First-principles data

| formula | symmetry | theory | result |
|---|---|---|---|
| ordered Rb$_{1.5}$Li$_{1.5}$Sb | R$\bar{3}$m | r²SCAN+rVV10 shifted to the HSE06 gap | refractive index for 589 nm light polarised normal to the c axis 3.23; refractive index at 589 nm for light polarized along c 3.03 |
| Pb2(HF2)(PF6)F2 | P-1 | r²SCAN+rVV10 shifted to the HSE06 gap | refractive index n at 33° from [010] (λ = 589 nm) 1.62; refractive index at 589 nm for light polarized at 56° to a 1.63; refractive index at 589 nm for light polarized at 38° to a 1.66 |
| Na$_{3}$SmDy$_{2}$S$_{6}$ | C2/m | r²SCAN shifted to the HSE06 gap | RI (λ = 589 nm, ⊥ ab plane) 2.23; refractive index along the a axis at 589 nm 2.38; refractive index n$_{b}$ at 589 nm 2.38 |
| KLiCdS2 | P3m1 | r²SCAN shifted to the HSE06 gap | refractive index for 589 nm light polarised normal to the c axis 2.14; refractive index at 589 nm for light polarized along c 2.16 |
| Nb$_{4}$OTe$_{9}$I$_{4}$ | C2/c | r²SCAN+rVV10 shifted to the HSE06 gap | refractive index n for 589 nm light polarised almost normal to the a–b plane 3.57; refractive index at 589 nm for light polarized at 3° to a 3.93; refractive index n$_{b}$ at 589 nm 4.52 |
| CuMnInTe$_{3}$ | Cm | r²SCAN+rVV10 shifted to the HSE06 gap | refractive index n$_{b}$ at 589 nm 3.26; refractive index at 589 nm at 9° to the c axis 3.69; refractive index (589 nm, nearly ⊥ bc plane) 3.74 |
| NaTmMgCl$_{6}$ | P$\bar{3}$1c | r²SCAN+rVV10 shifted to the HSE06 gap | refractive index for 589 nm light polarised normal to the c axis 1.73; refractive index at 589 nm for light polarized along c 1.71 |
| Rb$_{2}$K$_{2}$HgP$_{2}$ | R$\bar{3}$m | r²SCAN+rVV10 shifted to the HSE06 gap | refractive index for 589 nm light polarised normal to the c axis 2.30; refractive index at 589 nm for light polarized along c 3.50 |
| CaMnOSe | Pca2$_{1}$ | r²SCAN shifted to the HSE06 gap | refractive index along the a axis at 589 nm 2.24; refractive index n$_{b}$ at 589 nm 2.30; refractive index at 589 nm for light polarized along c 2.23 |
| RbMgMnBr5 | C2/c | r²SCAN+U+rVV10 shifted to the HSE06 gap | refractive index at 589 nm for light polarized at 6° to a 1.79; refractive index n$_{b}$ at 589 nm 1.80; refractive index n for 589 nm light polarised almost normal to the a–b plane 1.82 |
| gallium(III) sulfide (Ga$_{2}$S$_{3}$) | P2$_{1}$/c | r²SCAN shifted to the HSE06 gap | refractive index n$_{b}$ at 589 nm 2.29; refractive index (589 nm, nearly ⊥ bc plane) 2.36; refractive index at 589 nm at 3° to the c axis 2.41 |
| CsIn(SO$_{4}$)$_{2}$ | P$\bar{3}$ | r²SCAN shifted to the HSE06 gap | refractive index for 589 nm light polarised normal to the c axis 1.59; refractive index at 589 nm for light polarized along c 1.61 |
| InAlS$_{3}$ | Cmc2$_{1}$ | r²SCAN+rVV10 shifted to the HSE06 gap | refractive index along the a axis at 589 nm 2.56; refractive index n$_{b}$ at 589 nm 2.47; refractive index at 589 nm for light polarized along c 2.77 |
| Li$_{2}$Mn$_{3}$SbO$_{8}$ | C2/m | r²SCAN+U shifted to the HSE06 gap | refractive index at 589 nm at 6° to the c axis 2.05; refractive index n$_{b}$ at 589 nm 2.09; refractive index (589 nm, nearly ⊥ bc plane) 2.28 |
| Na2CuMgCl5 | Cmc21 | r²SCAN shifted to the HSE06 gap | refractive index along the a axis at 589 nm 1.72; refractive index n$_{b}$ at 589 nm 1.72; refractive index at 589 nm for light polarized along c 1.71 |
| Rb$_{4}$Mg$_{2}$PbSn | Amm2 | r²SCAN shifted to the HSE06 gap + spin-orbit coupling | refractive index along the a axis at 589 nm 3.26; refractive index n$_{b}$ at 589 nm 2.08; refractive index at 589 nm for light polarized along c 2.99 |
| GdBi2O4Cl | P4/mmm | r²SCAN shifted to the HSE06 gap | refractive index for 589 nm light polarised normal to the c axis 2.30; refractive index at 589 nm for light polarized along c 2.21 |
| In1 P1 Se5 Ti1 | C2/m | r²SCAN+rVV10 shifted to the HSE06 gap | refractive index n$_{b}$ at 589 nm 3.29; refractive index at 589 nm at 24° to the c axis 3.16; refractive index at 589 nm for light polarized at 35° to a 3.85 |
| Na$_{2}$Li$_{2}$PtO$_{4}$ | C2/m | r²SCAN shifted to the HSE06 gap | refractive index at 589 nm at 11° to the c axis 1.96; refractive index at 589 nm for light polarized at 16° to a 2.09; refractive index n$_{b}$ at 589 nm 2.17 |
| SrScPuO$_{6}$ | P$\bar{3}$1c | r²SCAN shifted to the HSE06 gap | refractive index for 589 nm light polarised normal to the c axis 2.26; refractive index at 589 nm for light polarized along c 2.05 |
| AcPSe | I4mm | r²SCAN+rVV10 shifted to the HSE06 gap | refractive index for 589 nm light polarised normal to the c axis 3.10; refractive index at 589 nm for light polarized along c 3.24 |
| C$_{4}$H$_{18}$Cl$_{3}$GdN$_{6}$O$_{8}$ | C2/c | r²SCAN+rVV10 shifted to the HSE06 gap | refractive index n$_{b}$ at 589 nm 1.57; refractive index at 589 nm at 4° to the c axis 1.64; refractive index (589 nm, nearly ⊥ bc plane) 1.68 |
| troilite (FeS) | P-62c | r²SCAN shifted to the HSE06 gap | refractive index for 589 nm light polarised normal to the c axis 4.23; refractive index at 589 nm for light polarized along c 4.08 |
| ThNbN$_{3}$ | Cmcm | r²SCAN shifted to the HSE06 gap | refractive index along the a axis at 589 nm 3.11; refractive index n$_{b}$ at 589 nm 2.92; refractive index at 589 nm for light polarized along c 3.11 |